Simulation summary

r²SCAN+rVV10 on rev-vdW-DF2 geometries gives an ordered monolayer of the carboxylic acid C12H25NO2 (R-COOH → RCOO* + H*, R = 11-aminoundecyl, H* on a surface anion) on bare AlN(10-10) surface (surface density 3.24 molecules per nm², 1 in each cell) (remark: not checked against measurements) a reaction energy per molecule (from the uncoated surface and the gas, negative if favourable) of -5.72 eV.
transition-state theory on ωB97M-V//r²SCAN+rVV10 gives the reaction (O)2Al(OiPr)* + H2O → (O)2Al(OH)* + iPrOH (co-reactant's ligand exchange; following O-H* + AlMe2(OiPr) → O-AlMe(OiPr)* + CH4 and then O-H* + O-AlMe(OiPr)* → (O)2Al(OiPr)* + CH4; the grafted Al is bonded to two O and one OH of the surface) on hydroxylated α-Al2O3(0001), with 15.3 bridging OH per nm² (1.37 nm² cell) (remark: r2SCAN+rVV10 missed its lab check on barriers; the products lie above the transition state) a log10 of the rate constant of crossing the barrier in s⁻¹ (from the adsorbed state, 300 °C) of 5.6 and a log10 of the rate constant of crossing the barrier in s⁻¹ (from the adsorbed state, 400 °C) of 6.6.
rev-vdW-DF2 gives the band of the O-H stretch of hydrogen-bonded OH bonded to Si (the 3rd highest in wavenumber of 4 such; one mode per cell) at the reacting site before the step Si-O-H* + HfCl4 → Si-O-HfCl3* + HCl (earlier: SiCl4 binds at O-H and loses Cl as HCl, then H2O replaces the grafted group's Cl with OH, releasing HCl (three times)) on (101) surface of α-cristobalite SiO<sub>2</sub> with 4.9 Q³ silanols/nm² (supercell cross-section 1.6 nm²) a mean length of the stretching bonds of 0.992 Å.
HSE06 predicts that C on N's site next to a vacancy of B in BN [F-43m] (charge 0, spin 1, about C3v symmetry, nucleus: B with 4 N at 1.56 Å, 2.89 Å from the atom with the most spin, mean of 3 alike) (remark: in a test radical the isotropic part was over 25% off the all-electron value) has a principal ¹¹B hyperfine value (smallest in size) of -0.27 MHz, a principal ¹¹B hyperfine value (middle in size) of -1.36 MHz, a principal ¹¹B hyperfine value (largest in size) of -1.57 MHz and a core-polarization part of the isotropic ¹¹B hyperfine coupling of 0.12 MHz.
r2SCAN predicts that N replacing O in HfZrO<sub>4</sub> [Pc] (at an O site coordinated by 2 Hf and 2 Zr (mean distance 2.19 Å), magnetic moment 0 μB in charge state +7 and 1 μB in charge state +6, metastable configuration in charge state +6) (remark: it has rearranged away from the named sites; one charge is never the lowest (negative U); an unsure charge correction; a lower structure may be missing; the host also self-traps holes; such barriers missed their lab check, and real ones can be far lower) has a classical capture barrier from the configuration-coordinate curves (hole capture at charge +6) of 0.81 eV.
ωB97M-V/C-PCM//B3LYP-D4 gives the aqueous cleavage of the Ge-O bond of GeF3-OSi(OH)3 (a cluster model of a silicate of Ge) by HCl (3 further explicit waters, etchant at 1 mol/L, its parts already together, associative path) (remark: this method missed its lab check) a Gibbs energy of the fifth transition state relative to the separated reactants (Ge-O breaks, 25 °C) of -7.7 kJ/mol and a Gibbs energy of the product complex relative to the separated reactants (25 °C) of -40.7 kJ/mol.
RPBE//rev-vdW-DF2 gives the reaction CH3C(CH2)CH2* → tmm* + H* on Al/Ru-terminated RuAl(110) (tmm: trimethylenemethane) (remark: a stray imaginary mode, so a lower structure may lie near) an activation barrier from the adsorbed reactant of 0.70 eV.
LDA predicts that wurtzite GaN with Ca on 16.7% of the cation sites and Zr on 16.7% of the cation sites ((0001) film at -2% biaxial strain, one quasi-random Ga32Ca8Zr8N48 cell, single domain) (remark: the same calculation in r2SCAN+rVV10 missed its lab check) has a piezoelectric constant d33,f of a clamped film (along its normal) of 3.80 pm/V.
HSE06 gives Si on C's site near the interface of nitrided SiO2 on the polar faces of 4H-SiC (0.7 Å into the 4H-SiC from interface 1, the Si face, (0001), of 4H-SiC against nitrided SiO2, at a site bonded to 4 Si) (remark: one site in one model) a net spin moment (charge state +2) of 0.00 μB, a length of the Si atom's shortest bond, to C (charge state +2) of 1.855 Å and an intrinsic atomic orbital (IAO) charge of the Si atom (charge state +2) of 0.88 e.
LAK on r²SCAN geometries predicts that an O atom (bonded to 4 Zn; 2.95 Å from the defect) at an O vacancy holding one H (charge -1; as H on metal; the missing O was bonded to 2 In and 2 Zn; nearest metals Zn at 1.9 Å, In at 1.9 Å, Zn at 2.1 Å, In at 2.4 Å and Zn at 2.7 Å) in non-crystalline In-Zn oxide of metal composition In:Zn = 1:3 (remark: such values missed their lab check; a learned potential made the glass; it may ionize in a larger cell; metals trap two of the electrons, and in HSE06 such forms are almost never as stable as charge +1) has a quadrupole coupling C_Q of ¹⁷O of 2.45 MHz.
HISS gives an N-Si2 dangling bond near the polar GaN/Si<sub>3</sub>N<sub>4</sub> interfaces (depth 1.8 Å in a-Si<sub>3</sub>N<sub>4</sub> from interface 2 with the N face (000-1) of GaN) (remark: one site in one model; shallow levels aren't counted) a stable charge with the Fermi level at the VBM of GaN of 0.00 e and a stable charge with the Fermi level at the CBM of GaN of -1 e.
HSE06 gives Ga on the P site in GaP (charge -1, spin 1/2, about Cs symmetry, nucleus: P with 4 Ga at 2.36 to 2.37 Å, 3.9 Å from the atom with the most spin, mean of 2 alike) a net spin on the atom (in its Voronoi cell) of 0.053 electrons, a net s spin on the atom (in its PAW sphere) of 0.004 electrons, a net p spin on the atom (in its PAW sphere) of 0.026 electrons and a net d spin on the atom (in its PAW sphere) of 0.002 electrons.
r²SCAN+rVV10//rev-vdW-DF2 predicts that Ni(iPr-dad)2 adsorbed on Ni/Si-terminated NiSi(010) (axes b < a < c) (iPr-dad: 1,4-diisopropyl-1,4-diazabutadiene) (remark: the same calculation in rev-vdW-DF2 missed its lab check on binding energies) has a harmonic free energy of adsorption at 10 Pa (200 °C) of -2.21 eV, a harmonic free energy of adsorption at 10 Pa (300 °C) of -1.87 eV and a harmonic free energy of adsorption at 10 Pa (400 °C) of -1.52 eV.
HSE06 ΔSCF predicts that an O atom (bonded to 1 H at 1.02 Å and 2 Al at 1.77 to 1.83 Å; bonded to the added H; 4.1 Å into the amorphous Al2O3 from the interface) at interstitial H (charge +1; 4.9 Å into the amorphous Al2O3 from the interface) in a stack of amorphous HfO2 on amorphous Al2O3 (remark: atoms' shifts narrowly missed their lab check; one small model of the interface) has a core-level O 1s binding-energy shift (relative to the mean line inside the amorphous Al2O3 without the defect) of 1.63 eV.
detailed balance with unit sticking on rev-vdW-DF2 gives SiF<sub>3</sub>I on Si-terminated HfSi(210) (b < c < a setting) (remark: this method missed its lab check on binding energies) a log10 of the desorption rate constant in s⁻¹ (200 °C) of 9.3, a log10 of the desorption rate constant in s⁻¹ (300 °C) of 10.4 and a log10 of the desorption rate constant in s⁻¹ (400 °C) of 11.2.
r2SCAN predicts that a Zn atom (bonded to 4 O; 3.92 Å from the defect) at an O vacancy holding one H (charge -1; as H on metal; the missing O was bonded to 1 Ga and 3 Zn; nearest metals Ga at 1.6 Å, Zn at 1.8 Å, Zn at 2.1 Å, Zn at 2.7 Å and Ga at 3.2 Å) in non-crystalline Ga-Zn oxide of metal composition Ga:Zn = 1:5 (remark: not checked against measurements; a learned potential made the glass; metals trap two of the electrons, and in HSE06 such forms are almost never as stable as charge +1; without the cell's charged background, about 0.2 eV higher per unit of positive charge; with the core hole its sign may differ) has an initial-state Zn 1s binding-energy shift (relative to its element's mean in the defect-free film) of -0.36 eV and an initial-state Zn 1s binding-energy shift (relative to the same atom without the defect) of -0.07 eV.